## BiCoO₃ (R3c), biaxially strained by -2% in the (0001) plane
GGA-PBEsol results
remark: doubtful: the average over energy may be far from the value at the Fermi level itself, and can even change the other way
DOS within ~0.2 eV of EF: 0.343 states/eV per atom

## GeSc4Te7 (P-3m1)
rev-vdW-DF2 results
formation energy from the elements: -1.00 eV atom⁻¹